DFT (r2SCAN) run on Al3 Cu4 Mg2 in Cmce, orthorhombic finished: field gradient Vzz (Mg) = 1.07 ×10²¹ V/m², field gradient's asymmetry (Mg) = 0.63, quadrupole coupling size (Mg) = 5.15 MHz, highest NQR line (Mg) = 1.45 MHz
r²SCAN+U+rVV10 run on Br6 Co2 Pd1 in C2/c, monoclinic finished: field gradient Vzz (Co) = 2.50 ×10²¹ V/m², field gradient's asymmetry (Co) = 0.61, quadrupole coupling size (Co) = 25.4 MHz, highest NQR line (Co) = 5.23 MHz
DFT (r2SCAN) run on PbLa2S4 in I-42d finished: field gradient Vzz (Pb) = 14.0 ×10²¹ V/m², field gradient's asymmetry (Pb) = 0.00, field gradient Vzz (La) = 7.98 ×10²¹ V/m², field gradient's asymmetry (La) = 0.57, quadrupole coupling size (La) = 39.7 MHz, highest NQR line (La) = 8.22 MHz
DFT (r2SCAN) run on Ca5Mg2Al in Pbam finished: field gradient Vzz (Mg) = 0.23 ×10²¹ V/m², field gradient's asymmetry (Mg) = 0.31, quadrupole coupling size (Mg) = 1.13 MHz, highest NQR line (Mg) = 0.333 MHz, field gradient Vzz (Al) = 1.40 ×10²¹ V/m², field gradient's asymmetry (Al) = 0.13
DFT (r2SCAN) run on Au1 Ga1 S2 in Pc, monoclinic finished: field gradient Vzz (Ga) = -6.32 ×10²¹ V/m², field gradient's asymmetry (Ga) = 0.58, quadrupole coupling size (Ga) = 26.1 MHz, highest NQR line (Ga) = 13.8 MHz
DFT (r2SCAN) run on Mg1 Mo1 Rh6 in P4/mmm, tetragonal finished: field gradient Vzz (Mg) = 0.21 ×10²¹ V/m², field gradient's asymmetry (Mg) = 0.00, quadrupole coupling size (Mg) = 0.990 MHz, highest NQR line (Mg) = 0.297 MHz, field gradient Vzz (Mo) = -2.94 ×10²¹ V/m², field gradient's asymmetry (Mo) = 0.00
DFT (r2SCAN) run on Au3 Bi1 Sr2 Zn4 in P4̄m2, tetragonal finished: field gradient Vzz (Sr) = -1.50 ×10²¹ V/m², field gradient's asymmetry (Sr) = 0.50, quadrupole coupling size (Sr) = 11.1 MHz, highest NQR line (Sr) = 1.81 MHz, field gradient Vzz (Bi) = -55.0 ×10²¹ V/m², field gradient's asymmetry (Bi) = 0.00
DFT (r2SCAN) run on Ge1 Mn4 Ni2 Si1 in P4̄m2, tetragonal finished: field gradient Vzz (Ni) = 1.18 ×10²¹ V/m², field gradient's asymmetry (Ni) = 0.27, quadrupole coupling size (Ni) = 4.62 MHz, highest NQR line (Ni) = 2.34 MHz, field gradient Vzz (Ge) = 3.68 ×10²¹ V/m², field gradient's asymmetry (Ge) = 0.00
DFT (r2SCAN) run on Rb2TlCd2F7 in I4/mmm finished: field gradient Vzz (Rb) = -3.14 ×10²¹ V/m², field gradient's asymmetry (Rb) = 0.00, quadrupole coupling size (Rb) = 10.2 MHz, highest NQR line (Rb) = 5.08 MHz, field gradient Vzz (Tl) = 0.70 ×10²¹ V/m², field gradient's asymmetry (Tl) = 0.00
DFT (r2SCAN) run on Al1 B1 F2 O3 Ra1 in P6̄2c, hexagonal finished: field gradient Vzz (B) = 2.53 ×10²¹ V/m², field gradient's asymmetry (B) = 0.00, quadrupole coupling size (B) = 2.48 MHz, highest NQR line (B) = 1.24 MHz, field gradient Vzz (O) = 6.71 ×10²¹ V/m², field gradient's asymmetry (O) = 0.31
DFT (r2SCAN) run on Ac1 Bi1 H1 Li1 in P3m1, trigonal finished: field gradient Vzz (Li) = 0.02 ×10²¹ V/m², field gradient's asymmetry (Li) = 0.00, quadrupole coupling size (Li) = 0.020 MHz, highest NQR line (Li) = 0.010 MHz, field gradient Vzz (Ac) = 7.10 ×10²¹ V/m², field gradient's asymmetry (Ac) = 0.00
DFT (r2SCAN) run on AlB2-type MnB2 in P6/mmm finished: field gradient Vzz (Mn) = 3.40 ×10²¹ V/m², field gradient's asymmetry (Mn) = 0.00, quadrupole coupling size (Mn) = 27.1 MHz, highest NQR line (Mn) = 8.13 MHz, field gradient Vzz (B) = 1.10 ×10²¹ V/m², field gradient's asymmetry (B) = 0.00
DFT (r2SCAN) run on Ac1 C1 Cl1 N2 in P2₁/m, monoclinic finished: field gradient Vzz (Ac) = -26.7 ×10²¹ V/m², field gradient's asymmetry (Ac) = 0.13, field gradient Vzz (C) = -4.10 ×10²¹ V/m², field gradient's asymmetry (C) = 0.15, field gradient Vzz (Cl) = -2.00 ×10²¹ V/m², field gradient's asymmetry (Cl) = 0.84
DFT (r2SCAN) run on Au2 Ga2 Sc1 Zr1 in P6̄m2, hexagonal finished: field gradient Vzz (Sc) = -1.77 ×10²¹ V/m², field gradient's asymmetry (Sc) = 0.00, quadrupole coupling size (Sc) = 9.42 MHz, highest NQR line (Sc) = 2.02 MHz, field gradient Vzz (Zr) = -4.93 ×10²¹ V/m², field gradient's asymmetry (Zr) = 0.00
DFT (r2SCAN) run on Hf1 Ni1 Pd1 Rh1 in Pmmm, orthorhombic finished: field gradient Vzz (Hf) = 2.81 ×10²¹ V/m², field gradient's asymmetry (Hf) = 0.48, quadrupole coupling size (Hf) = 229 MHz, highest NQR line (Hf) = 47.9 MHz, field gradient Vzz (Ni) = 1.44 ×10²¹ V/m², field gradient's asymmetry (Ni) = 0.19
r²SCAN+U run on Ba2 Co1 K1 O4 in I4/mmm, tetragonal finished: field gradient Vzz (O) = -7.49 ×10²¹ V/m², field gradient's asymmetry (O) = 0.65, quadrupole coupling size (O) = 4.63 MHz, highest NQR line (O) = 1.30 MHz